Calculated properties

We ran DFT (LDA) on SiC (space group R3m) and found that its computed smallest direct gap is 1.674 eV. As measured, SiC (3C, F-43m) has a smallest direct gap of 6.0 eV (298 K).

We ran DFT (LDA) on MnVSb₂Br₂ (space group Pm, #6) (remark: doubtful: the cell isn't fully relaxed) and found that its magnetic moment is 0.7 μB per atom.

When Bi₃SbS₃Te₃ (space group R3m, #160) (+2% uniaxial strain along [1-100], other dimensions held) is calculated with PBE+D3(BJ) (remark: doubtful: the k-points may have missed a band edge, or a crossing of bands), the computed band gap is 0.5 eV.

We ran PBE+D3(BJ) on ZnNSe₃ (space group C2/m, #12) (remark: doubtful) and found that its formation energy is 0.3 eV per atom.

We ran DFT-PBEsol on Li₄AlTaO₆ (space group Amm2, #38) (-3% biaxial strain in the (100) plane) and found that its electron effective mass is 1.28 electron masses.

When Ho₂Co₃Ga₉ (space group Cmcm, #63) is calculated with DFT-PBE, the formation energy is -0.5 eV per atom.

When hcp V (space group P6₃/mmc, #194) is calculated with DFT (LDA), the mean distance to the nearest neighbour is 2.543 Å, the lattice constant a is 2.543 Å, the lattice constant c is 4.616 Å and the mean distance from the V site to its 12 nearest neighbours is 2.639 Å.

When an atomically thin sheet of Cu₂WS₄ (+4% uniaxial strain in its plane, at right angles to a shortest lattice vector) is calculated with PET-OMat-S (machine-learned potential), the energy relative to the unstrained cell is 10.47 meV/atom and the uniaxial stress, positive in tension is 1.889 N/m.

We ran DFT-PBEsol on rhombohedral double perovskite Ba₂BiTaO₆ and found that its volume is 16 Å³ per atom.

When ordered Si₀.₅Ge₀.₅ (space group R3̄m, #166) (-1% biaxial strain in the (0001) plane) is calculated with Tersoff (force field), the lowest optical phonon at the zone centre (negative if imaginary) is 145.2 cm⁻¹.

When CoNi₂Si₆ (space group Immm, #71) is calculated with MACE-MPA-0 (machine-learned potential), the volume is 13 Å³ per atom.

When TbMnGe₂ (space group Immm, #71) is calculated with DFT-PBE (remark: 4f levels left out), the computed gap between filled and empty bands at the mesh's k-points, which can be wider than the band gap (0 if under 0.1 eV) is 0.00 eV.

We ran DFT-PBEsol on IrCu₃ (space group Pmm2, #25) and found that its mean distance to the nearest neighbour is 2.541 Å, its lattice constant a is 2.649 Å, its lattice constant b is 4.221 Å, its lattice constant c is 4.353 Å and its mean distance from the Cu site to its 12 nearest neighbours is 2.585 Å.

We ran GW (G0W0 from PBE) on ordered GaTe₀.₂₅Se₀.₅S₀.₂₅ (space group P3m1, #156) and found that its computed band gap is 1.2 eV.

When an atomically thin sheet of ordered Hf₀.₅Ti₀.₅Se₂ (+1% uniaxial strain along a shortest lattice vector) is calculated with DFT (LDA) (remark: doubtful), the density of states within about 0.2 eV of the Fermi level is 0.158 states/eV per atom.

When NbTiSi4 (space group F222) (on the lattice of HfTiSi4) is calculated with optB88-vdW, the computed band gap is 0.0 eV.